CaMg3Mo4O16 (#5)
functional: MS2
remark: doubtful: it includes the strain energy of another functional's geometry
energy of mixing ΔE_mix (reference states: MgMoO4 and CaMoO4, both in space group P2/c): 27.42 meV/atom

CaMgMo2O8 (P2)
functional: HSE06
remark: doubtful: it includes the strain energy of another functional's geometry
energy of mixing ΔE_mix (reference states: MgMoO4 and CaMoO4, both in space group P2/c): 37.80 meV/atom